Crystal	Symmetry	Theory	Remark	Fermi velocity averaged over the Fermi surface [10⁵ m/s]
NiAs-type VP	P6₃/mmc, No. 194	WC	doubtful	2.309